GeLi₂S₃ (space group Imm2)
functional: r²SCAN
harmonic mean of the directional hole effective masses: 1.075 m0

Mg₂N₄SiTi (space group Pmn2₁)
functional: GGA-PBEsol
harmonic mean of the directional hole effective masses: 1.313 m0

Bi₄Sc₅Sn (space group I4/m), Ag atom occupying a Bi lattice site, substitution level 1/12
functional: r2SCAN+SOC
remark: doubtful: it includes the strain energy of another functional's geometry
energy of substitution: 2.0 eV

ThCr2Si2-type As₂Rh₂Sr, Pb atom occupying an As lattice site, substitution level 1/10
functional: r²SCAN
lattice constant a: 4.071 angstrom
unit-cell edge length c: 12.29 angstrom
average distance from the dopant site to its 4 nearest neighbors: 2.697 angstrom
per-atom volume change ΔV/V0: 2.179 %

NbO₁₀SbTa₂ (space group Cm), N atom occupying an O lattice site (site 2 of 8), 10% N-doped
functional: LDA
net spin magnetization integrated over the cell: 1 μ_B
largest local magnetic moment (spin contribution): 0.571 μ_B

Ge₂N₈Si₃Zr (space group Imm2), C atom occupying a N lattice site (next to 1 Ge and 3 Si), substitution level 1/16
functional: vdW-DF-cx
net spin magnetization integrated over the cell: 0.970 μ_B
largest local magnetic moment (spin contribution): 0.436 μ_B

Pt5PdCu6 (space group P2/m)
functional: HSE
computed band gap: 0.0 eV

ordered Sr₀.₂Ca₀.₈S (space group C2/m)
functional: r²SCAN
lattice constant a: 13.53 angstrom
cell parameter along the b axis: 4.077 angstrom
unit-cell edge length c: 9.996 angstrom